Computed values

r²SCAN+U predicts that VBe3KF9 (P-6c2) has a magnetic moment per atom of 0.00 μB per atom.
r²SCAN+U+rVV10 predicts that MnTl6Cl8 (Fm-3m) has a magnetic moment per atom of 0.33 μB per atom.
r²SCAN+rVV10 predicts that MnNi3Se8 (R-3m) has a magnetic moment per atom of 0.00 μB per atom.
r2SCAN meta-GGA predicts that AlMnV6 (Amm2) has a magnetic moment per atom of 0.03 μB per atom.
r2SCAN meta-GGA predicts that AlNi9Si2 (P4/mmm) has a magnetic moment per atom of 0.12 μB per atom.
r2SCAN meta-GGA predicts that CoNiSe6 (P-1) has a magnetic moment per atom of 0.00 μB per atom.
r2SCAN meta-GGA predicts that Cu3Y4O4S4 (I-42m) has a magnetic moment per atom of 0.00 μB per atom.
r2SCAN meta-GGA gives Li8ScO6 (R-3) a magnetic moment per atom of 0.07 μB per atom.
r²SCAN+U predicts that lanthanum ferrite (P4mm) has a magnetic moment per atom of 0.00 μB per atom. When LaFeO3 (orthorhombic perovskite, Pnma) is measured, the saturation moment per atom is 0.0088 μB (single crystal, in a saturating field, weak ferromagnetic moment of canted antiferromagnet).
r²SCAN+U gives MnKH2BP2O9 (P2_1/c) a magnetic moment per atom of 0.00 μB per atom.
r²SCAN+U gives NiPbSi2O6 (C2/c) a magnetic moment per atom of 0.00 μB per atom.
r2SCAN meta-GGA predicts that PdAg2F8 (C2/m) has a magnetic moment per atom of 0.00 μB per atom.